Calculated properties

crystal & method & remark & ε$_s$ \\
\hline
amorphous SiTiGeO$_x$ (Si:Ti:Ge = 42:32:26) & r²SCAN & a learned potential made the glass & 7.63 \\
amorphous TiHfO$_x$ (Ti:Hf = 65:35) & r²SCAN & a learned potential made the glass & 24.9 \\
amorphous Sn$_{0.71}$W$_{0.16}$Zn$_{0.13}$O$_x$ & r²SCAN & a learned potential made the glass & 15.6 \\
amorphous As35Ge15Se50 & r²SCAN & a learned potential made the glass & 10.7 \\
amorphous SiCNH (atomic ratio Si:C:N:H = 43:21:27:9, mass density 2.811 g cm⁻³) & r²SCAN & a learned potential made the glass & 9.77 \\
amorphous Hf-O-N (N/(N+O) = 0.46) & r²SCAN & a learned potential made the glass & 23.1 \\
amorphous La-Hf-Al-O-N (cation ratio La:Hf:Al = 47:30:23, N/(N+O) = 0.5) & r²SCAN & a learned potential made the glass & 21.2 \\
amorphous Al-Hf-Si-O-N (cation ratio Al:Hf:Si = 40:36:24, N/(N+O) = 0.48) & r²SCAN & a learned potential made the glass & 13.9 \\